First-principles data

InAlSe$_3$ (#36) by r2SCAN+rVV10 → magnetic moment 0.0 μ_B/atom
Nd$_3$Th$_2$C$_4$ (#71) by r2SCAN → ρ$_{calc}$ 8.15 g/cm³, energy relative to competing phases 92 meV atom⁻¹, electronic DOS g(E$_F$) 0.37 per eV per atom
KAuS$_2$ (#12), gap: HSE06, wavelength: 589, thickness: 500 by HSE06 (with r2SCAN's spin-orbit coupling added) → theoretical band-gap energy (incl. SOC) 1.53 eV, theoretical direct–fundamental bandgap difference ΔE$_g$ with spin-orbit coupling (SOC) 0.70 eV
MgPdZn$_2$ (#225) by r2SCAN, from the optical spectrum → free-carrier plasma frequency ω$_p$ 8.56 eV
Ti$_5$Si$_3$O (#193) by r2SCAN → atomic volume 14 Å³ per atom
Tl-1201 (TlSr2CuO5) (P4/mmm) by r2SCAN+rVV10 → spectral width of the hyperbolic region 0.06 eV, C* 7, L* 51, CIELAB a* 5, colour coordinate b* 4, smallest principal plasma frequency ħω_p 1.16 eV
CdBeSi2O6 (C222) by r2SCAN → high-frequency dielectric constant 2.66, min. optical phonon freq. (Γ point) 51 cm⁻¹, top of the phonon spectrum at Γ with the LO–TO correction applied 1133 cm⁻¹
Li$_3$Be$_2$I$_7$ (#12) by r2SCAN+rVV10 → ρ$_{calc}$ 4.16 g/cm³, cohesive energy per atom 2.87 eV per atom
NaLi$_5$Sb$_2$ (#115) by r2SCAN → high-frequency dielectric constant 8.57, min. optical phonon freq. (Γ point) -36 cm⁻¹, top of the phonon spectrum at Γ with the LO–TO correction applied 365 cm⁻¹
Nb$_6$GaTe (#200) by r2SCAN → theoretical band gap 0.0 eV
NaMgBeF$_5$ (#15) by r2SCAN → atomic volume 11 Å³ per atom
Pt$_9$Si (#65) by r2SCAN → theoretical band gap 0.0 eV
titanium trisulfide (#11) by r2SCAN+D4 → magnetic moment 0.0 μ_B/atom
Hf$_2$Ta$_5$Ag (#123) by r2SCAN → atomic volume 19 Å³ per atom
Y5PdTe4 (R-3m), compare: mixture by PBEsol → PBEsol equilibrium volume 27.37 Å³ per atom, E$_f$ (PBEsol) -1.256 eV per atom
scandium tellurate (#149) by HSE06 → formation enthalpy -2.5 eV per atom
Li$_2$HgSnSe$_4$ (#121) by r2SCAN, of the electrons alone, at long wavelengths → optical index n 2.535, linear birefringence 0.205
HfPdGe (P-62m) by PBEsol → electron-phonon resistivity at 300 K along the direction of highest conductivity 101.27 μΩ-cm, ρ$_{max}$/ρ$_{min}$ over crystal directions 1.81, ρ$_{ph}$(77 K) from Ziman's resistivity formula 27.55 μΩ-cm, phonon-limited temperature coefficient of resistivity α (300 K) 0.35 % per K, electron momentum relaxation time at 300 K (Drude model) 14.8 fs, DFT-PBEsol intraband plasma frequency 1.51 eV
HfTiCl$_4$ (#31) by r2SCAN+D4 → ρ$_{calc}$ 4.81 g/cm³, energy relative to competing phases 45 meV atom⁻¹
NaTl4 (C2/m) by r2SCAN → atomic volume 29 Å³ per atom
zircon-type tantalum borate by r2SCAN → clamped-ion permittivity ε$_∞$ computed with the r2SCAN functional 4.78
CaZnBeN$_2$ (#156) by r2SCAN → effective hole mass m$_h$* along the direction of largest mass 1.68 m_e, energy separation between the highest and second-highest valence bands at the VBM k-point 0.00 eV, smallest vertical energy difference between the electron band and the next band near the CB edge 1.75 eV, minimum energy spacing between the highest and second-highest valence bands near the band edge 0.00 eV, absolute CBM offset between spin channels 0.00 eV, splitting between the spin-up and spin-down valence band maxima 0.00 eV
BCT-zinc oxide by HSE06 → theoretical E$_g$ (direct) 2.54 eV; vs measured: ZnO (P63mc): band gap = 3.2 eV (bulk)
Sc$_2$NiPd (#225) by r2SCAN → ρ$_{calc}$ 6.30 g/cm³, energy relative to competing phases 20 meV atom⁻¹, cohesive energy per atom 4.87 eV per atom, electronic DOS g(E$_F$) 0.62 per eV per atom